First-principles data

* V4AlTe8 [F-43m]: DFT-PBEsol net magnetic moment μ 0.51 μ_B/atom
* AlGaP2 [P-4m2], uniaxial ε_[110] = -2.25%, ε⊥ = 0: PET-OMAD-S (machine-learned potential) (remark: without LO-TO splitting) maximum zone-center phonon frequency (no LO-TO splitting) 439 1/cm
* rhombohedral bismuth selenide [R-3m], +1.6% biaxial strain parallel to (0001), zero out-of-plane strain: GFN1-xTB (tight binding) total energy per atom referenced to zero strain 4.461 meV atom⁻¹, average in-plane normal stress (+ tensile, − compressive) 1.650 GPa
* BaAuInAs2 [P3m1]: MACE-MPA-0 (machine-learned potential) elastic modulus C44 13.97 GPa, ν_VRH 0.307, polycrystalline longitudinal elastic wave velocity vl 3.083 km s⁻¹, S-wave velocity of the polycrystalline material 1.626 km s⁻¹, elastic Debye temperature θD 177.2 K
* MoTe2 (molybdenum ditelluride), isolated sheet, +2.4% in-plane biaxial strain: DFT-PBEsol (remark: without LO-TO splitting) maximum zone-center phonon frequency (no LO-TO splitting) 291 1/cm
* delafossite ScCuO2 [R-3m], at a pressure of 6 GPa: DFT-r2SCAN CBM effective mass 0.66 m₀
* HfSi5N8 [Pm]: PET-OMat-S+D3(BJ) (machine-learned potential) average volume per atom 11.4 A^3/atom
* CrFeGa2 [P4/mmm]: MACE-MPA-0 (machine-learned potential) average volume per atom 13.5 A^3/atom
* Sr2HfRuO6 [P4/mmm], at a pressure of 2 GPa: DFT-PBE lattice parameter along the a axis 4.035 Å, c-axis length 8.089 Å, volumetric mass density 6.947 g/cm^3, mean distance to the closest neighbouring atom 2.166 Å, mean Hf-site bond distance (CN = 6) 2.032 Å
* Al2SeS [P-6m2]: DFT-r2SCAN calculated minimum direct band gap 2.764 eV
* WC (tungsten carbide) [P6_3mc]: DFT-PBE (remark: doubtful) average vF 3.324 10⁵ m/s
* NaNbSe2 [P63/mmc], +2.4% biaxial strain in the (0001) plane: DFT-PBEsol CBM effective mass 0.61 m₀
* SiSn [P6_3mc]: SevenNet-l3i5 (machine-learned potential) Hill-averaged shear modulus GH 26.45 GPa, Hill-averaged Young's modulus 67.47 GPa, elastic modulus C11 84.90 GPa, elastic modulus C12 31.75 GPa, elastic modulus C13 29.84 GPa, elastic modulus C33 98.25 GPa
* Mg4Zn3O7 [R-3m], R-3m order with 43% unlike pairs: DFT-PBE volumetric mass density 4.883 g/cm^3, mean distance to the closest neighbouring atom 2.132 Å, lattice parameter along the a axis 3.036 Å, c-axis length 51.81 Å
* Mn2FeO3 [P-3m1]: DFT-PBEsol average volume per atom 9.9 A^3/atom
* InGa3N4 [Cm], (100)-plane biaxial strain: -1%: DFT-PBE CBM effective mass 0.11 m₀
* Al2AsSb [P-4m2], -1% uniaxial strain along [110]: PBE+D3(BJ) total energy per atom referenced to zero strain 0.504 meV atom⁻¹, tension-positive uniaxial stress -0.604 GPa
* W2MoSi6 [C2/m]: DFT-PBEsol density of electronic states g(E) within roughly 0.2 eV on either side of the Fermi level 0.086 states/eV per atom
* TiMo [Cmmm]: DFT-PBE density of electronic states g(E) within roughly 0.2 eV on either side of the Fermi level 1.210 states/eV per atom, average vF 4.400 10⁵ m/s
* B3N2P [Imm2], uniaxial [100] strain of -0.8%: DFT-r2SCAN CBM effective mass 0.33 m₀
* InAlSb2 [P3m1], [11-20], [0001] shear strain component = +1.8%: PET-OMat-S (machine-learned potential) (remark: without LO-TO splitting) maximum zone-center phonon frequency (no LO-TO splitting) 290 1/cm
* YAlSe3 [R-3c]: PBE0@PBE calculated minimum direct band gap 2.240 eV
* PbAs2S4 [Pnma]: DFT-PBE CBM effective mass 0.27 m₀
* InBNSb [Cm]: PBE+D3(BJ) formation energy per atom 0.39 eV atom⁻¹
* K6ZnS4 [P6_3mc]: DFT-PBEsol CBM effective mass 0.35 m₀
* EuPt3 [Fm-3m]: DFT-PBEsol (remark: doubtful) density of electronic states g(E) within roughly 0.2 eV on either side of the Fermi level 1.530 states/eV per atom, spin polarisation near the Fermi level 46.85 %
* SiO2 [P6222]: DFT-PBEsol (remark: doubtful) mh* (harmonic average over directions) 2.961 m₀
* wurtzite aluminum nitride: GW (G0W0@PBE) calculated band gap 5.65 eV [observed: band gap 6.2 eV (2H, direct)]
* SiGe2N4 [I-42d], (001)-plane biaxial strain: -1.5%: PBEsol+D3(BJ) one-third of the trace of the high-frequency dielectric tensor 5.320, n_avg (long-wavelength limit, mean over directions) 2.307, birefringence n∥ − n⊥ relative to the optic axis 0.021
* Ge2Bi4Se3Te5 [R3m]: optB88-vdW formation energy per atom -0.06 eV atom⁻¹
* Sr2BiTaO6 [Pmm2], on the lattice of Ba2BiTaO6: DFT-PBEsol (remark: doubtful) mh* (harmonic average over directions) 1.148 m₀
* Mg3CdN2I2 [Cmm2]: DFT-r2SCAN CBM effective mass 0.27 m₀